Computed values

formula	space group	case	method	remark	result
CdZnSe2	P63mc	-3% biaxial strain in the (0001) plane	PBEsol	-	unit-cell edge length a 4.006 Å; c-axis length 13.98 Å; density 5.740 g/cm^3; mean nearest-neighbour distance 2.471 Å; smallest first-neighbour distance of selenium 2.427 Å; longest center-to-vertex distance in the Se coordination polyhedron 2.609 Å
Y2AlCoO6	P-6m2, #187	-	MACE-MPA-0 (machine-learned potential)	not the ground state	volume 12 A^3/atom
Ge2Bi2Se2Te3	Cm, #8	-	PBEsol	-	avg. NN distance at the Bi site (6 neighbors) 3.035 Å
ScZrTaV	Pmm2, #25	(001) plane strained biaxially by +0.75%	revPBE	-	density of electronic states g(E) within roughly 0.2 eV on either side of the Fermi level 1.077 states/eV per atom; average Fermi velocity 3.127 10⁵ m/s
Ga5P4As	I-4m2, #119	-	PBE	-	hole effective mass (harmonic mean over directions) 0.171 m_0
Hf2Zr5N7	C2/m, #12	-	LAK	-	density of electronic states g(E) within roughly 0.4 eV on either side of the Fermi level 0.302 states/eV per atom
VPd5Br2	-	ultrathin sheet	PBE	-	density of electronic states g(E) within roughly 0.2 eV on either side of the Fermi level 0.755 states/eV per atom; spin polarization near the Fermi level 68.21 %; highest spin moment of any atom 1.224 μB
In2GaN2As	Imm2, #44	-	PBEsol	-	volume 17 A^3/atom